Calculated properties

tetragonal Ca1 Cd1 F6 Tl2 [P4/mmm, #123] by HSE -> computed direct gap Eg^dir 5.48 eV, computed band-gap energy (incl. SOC) 5.29 eV, computed spin-orbit-corrected direct band-gap energy 5.31 eV
tetragonal Ag3 Y5 [P4/mmm, #123] by r²SCAN -> plasma energy 3.06 eV, Fermi-surface rms average of vF 3.99 ×10⁵ m/s, product of resistivity and mean free path 22.6 ×10⁻¹⁶ Ω m², plasma frequency along the direction where it is lowest 1.09 eV, ħω_p (max) 3.66 eV, product of bulk resistivity and mean free path (ρ0λ) along the optimal axis 15.8 ×10⁻¹⁶ Ω m²
triclinic C14H8CuF4O5 [P-1, #2] by r2SCAN+rVV10 shifted to the HSE06 gap -> refractive index for 589 nm light polarised at an angle of 54° to the a-axis 1.55, refractive index for 589 nm light polarised at an angle of 39° to the a-axis 1.75, index of refraction at 40° to the b-axis for a wavelength of 589 nm 1.79
monoclinic Ag1 Ba2 O6 Pu1 [C2/m, #12] by r2SCAN shifted to the HSE06 gap -> static refractive index n(0) 2.42, optical dielectric constant 5.87, refractive index at 589 nm 2.73, Δn(λ → ∞) 0.029, optical anisotropy Δn (589 nm) 0.017, E_onset (direct absorption, α = 1/μm) 2.36 eV
tetragonal Ga1 Mg14 Sn1 [P4/mmm, #123] by r²SCAN -> Ga 4s electron count per atom (filled states) 1.7, EF-referenced center of mass of the occupied Ga 4s partial DOS -6.06 eV, Ga 4p electron count per atom (filled states) 3.6, EF-referenced center of mass of the occupied Ga 4p partial DOS -2.39 eV, Sn 5s electron count per atom (filled states) 1.8, EF-referenced center of mass of the occupied Sn 5s partial DOS -7.58 eV
cubic Ca3 Ga4 Ir4 [I-43m, #217] by r²SCAN -> total DOS at the Fermi energy calculated with SOC 0.43 per eV per atom
orthorhombic B2 Pt3 Rh3 [Cmcm, #63] by r²SCAN -> minimum Rh–B interatomic distance 2.08 angstrom, minimum Pt–B interatomic distance 2.11 angstrom
D019 MoRh3 [P6_3/mmc, #194] by r²SCAN -> Bader volume averaged over Mo sites 12.5 Å³, Bader volume averaged over Rh sites 14.5 Å³
tetragonal Al1 Ga1 Pd4 Sc2 [P4/mmm, #123] by r²SCAN -> Sc 3d electron count per atom (filled states) 1.7, EF-referenced center of mass of the occupied Sc 3d partial DOS -2.79 eV, Pd 4d electron count per atom (filled states) 9.3, EF-referenced center of mass of the occupied Pd 4d partial DOS -3.64 eV, Ga 4s electron count per atom (filled states) 1.2, EF-referenced center of mass of the occupied Ga 4s partial DOS -6.85 eV
ScCu4ZnAl2 [R-3m] by r²SCAN -> unscreened free-electron (Drude) plasma energy 6.01 eV, minimum unscreened plasma energy over polarizations 5.71 eV, energy of the lowest-lying plasmon 14.55 eV, quasi-static Q_LSPR (−ε1/ε2) at 633 nm 0.38, percentage of solar radiation absorbed by an opaque slab 34 %, daylight transmission at 10 nm thickness 29 %
orthorhombic Au1 In1 Mn1 Te3 [Cmcm, #63] by r2SCAN+rVV10 -> magnetization M 0.7 μB/atom
cubic Cs4 F12 Hg3 Na1 [Im-3m, #229] by r²SCAN -> average QTAIM charge of Cs 0.92 e, average QTAIM charge of Na 0.91 e, average QTAIM charge of Hg 1.39 e, average QTAIM charge of F -0.73 e